Vacancy-assisted magnesium migration in nickel monoaluminide in Pm-3m (on Ni's site, paired with a vacancy of Ni) was studied in RPBE on r2SCAN geometries (remark: not checked against measurements), where its binding energy of the solute–vacancy pair (positive values mean binding) equals 0.09 eV.